1. the reaction Ru(C2H5)Cp(CO)2* + O* → Ru(CH3CH)Cp(CO)2* + OH* on Ru(0001) precovered with 7.5 O per nm², 1.59 nm² cell: optB88-vdW//rev-vdW-DF2 (remark: the same calculation in rev-vdW-DF2 missed its lab check on clean surfaces' barriers; the clean surface's cell may differ in width) change in apparent activation energy relative to the clean surface, both measured from the gas phase 1.54 eV
2. reaction Rh(acac)3* → Rh(acac)2* + acac* on Rh(111) precovered with 3.8 NH per nm², 1.57 nm² cell, acac: acetylacetonate: optB88-vdW//rev-vdW-DF2 (remark: the same calculation in rev-vdW-DF2 missed its lab check on clean surfaces' barriers; only an estimate, as no saddle converged; the clean surface's value is doubtful) change in apparent activation energy relative to the clean surface, both measured from the gas phase 1.44 eV
3. dissociation of adsorbed MoCl$_5$ into adsorbed MoCl$_4$ and Cl on H-precovered Mo(110) (10.7 H atoms per nm²), A = 1.12 nm²: optB88-vdW//rev-vdW-DF2 (remark: the same calculation in rev-vdW-DF2 missed its lab check on clean surfaces' barriers; the saddle has no imaginary mode on a rigid slab; the layer rearranges into a higher form than its reference, and a lower one may exist; the clean surface's value is doubtful) change in apparent activation energy relative to the clean surface, both measured from the gas phase 1.62 eV
4. reaction Al(CH3)2Cl* → Al(CH3)2* + Cl* on Al-terminated θ-CuAl2(001) precovered with 6.8 CH3 per nm², A = 1.46 nm²: RPBE//rev-vdW-DF2 (remark: the surface itself rearranges; the layer rearranges into a higher form than its reference, and a lower one may exist; the saddle is mainly another motion than the bond's breaking; it binds differently on the clean surface) change in apparent activation energy relative to the clean surface, both measured from the gas phase 2.45 eV
5. the reaction Ir(EtCp)(cod)* → Ir(cyclo[C(CHCH3)CHCHCHCH])(cod)* + H* on Ir(111) precovered with 1.2 (EtCp) per nm², 1.61 nm² cell, cod: 1,5-cyclooctadiene: rev-vdW-DF2 (remark: this method missed its lab check on clean surfaces' barriers; the barrier may be too high, as the path starts above the reactants' lowest state; it binds differently on the clean surface) change in apparent activation energy relative to the clean surface, both measured from the gas phase 0.40 eV